First-principles data

r2SCAN meta-GGA predicts that ZnCoHf in Cmcm (+1.5% uniaxial strain along [100], other dimensions held) has a density of states within about 0.2 eV of the Fermi level of 0.494 states/eV per atom, an energy relative to the unstrained cell of 2.458 meV/atom and a uniaxial stress, positive in tension of 3.562 GPa.

DFT-LDA gives In₂ZrY₂ in Immm a density of states within about 0.2 eV of the Fermi level of 1.120 states/eV per atom.

MS1 gives RhTaNb₂ in P4/mmm a density of states within about 0.2 eV of the Fermi level of 0.866 states/eV per atom and a mean Fermi velocity of 3.750 10⁵ m/s.

rMS-RPBEl gives PbMoY in P4/nmm a density of states within about 0.2 eV of the Fermi level of 1.062 states/eV per atom.

r2SCAN meta-GGA predicts that BiCu₂LiS₄ in I-42m (+1.5% biaxial strain in the (001) plane, other dimensions held) has a density of states within about 0.2 eV of the Fermi level of 0.443 states/eV per atom, an energy relative to the unstrained cell of 3.169 meV/atom and a mean in-plane stress, positive in tension of 1.556 GPa.

MGGAC predicts that AgNiTe in F-43m (on the lattice of NiCuTe) has a density of states within about 0.2 eV of the Fermi level of 0.485 states/eV per atom, a mean Fermi velocity of 6.505 10⁵ m/s and a largest spin moment on one atom of 0.001 μB.

HSE06 hybrid DFT gives Zr4PtCu in I422 a density of states within about 0.2 eV of the Fermi level of 0.775 states/eV per atom.

DFT-LDA gives HfNbC in P3m1 a density of states within about 0.2 eV of the Fermi level of 0.921 states/eV per atom and a mean Fermi velocity of 2.974 10⁵ m/s.

MS1 gives GaZnTiTa in I-4m2 a density of states within about 0.2 eV of the Fermi level of 0.551 states/eV per atom and a mean Fermi velocity of 4.478 10⁵ m/s.

r2SCAN meta-GGA predicts that Ga₃AgSc₂ in Pmm2 (at 8 GPa) has a density of states within about 0.2 eV of the Fermi level of 0.494 states/eV per atom.

r2SCAN meta-GGA gives B19 RhMo (+1.2% uniaxial strain along [010]) a density of states within about 0.2 eV of the Fermi level of 0.777 states/eV per atom, a mean Fermi velocity of 5.163 10⁵ m/s, an energy relative to the unstrained cell of 2.952 meV/atom and a uniaxial stress, positive in tension of 5.319 GPa.

DFT (PBEsol) predicts that TiAs in P-6m2 has a density of states within about 0.2 eV of the Fermi level of 0.707 states/eV per atom, a mean Fermi velocity of 2.654 10⁵ m/s, a spin polarisation near the Fermi level of -14.98 % and a largest spin moment on one atom of 0.523 μB.

DFT (PBEsol) gives BaPt2Zn2 in I4/mmm a density of states within about 0.2 eV of the Fermi level of 0.378 states/eV per atom, a shear modulus (Hill average) of 26.40 GPa, a Young's modulus (Hill average) of 72.41 GPa, an elastic constant C11 of 126.5 GPa, an elastic constant C12 of 58.58 GPa and an elastic constant C13 of 88.79 GPa.

vdW-DF gives Mg₂SrSi₂ in I4/mmm a density of states within about 0.2 eV of the Fermi level of 0.279 states/eV per atom.

WC predicts that LaSr in P-3m1 has a density of states within about 0.2 eV of the Fermi level of 1.501 states/eV per atom.

DFT-LDA predicts that Ni₂Mo₃ in C2/m has a density of states within about 0.2 eV of the Fermi level of 0.514 states/eV per atom.